Compound; System; Theory; Remark; Isotropic hyperfine constant a_iso for C1̄3 on the atom carrying the most spin, charge state +1 [MHz]
interstitial C near the interface of SiO₂ on the polar faces of 4H-SiC; 0.7 Å into the 4H-SiC from interface 2, the C face, (000-1), of 4H-SiC against SiO2, bonded to 1 C + 3 Si at charge +2, bonded to 1 C + 1 H + 2 Si at charge -2; HSE06; "one site in one model; this method missed its lab check"; 99.6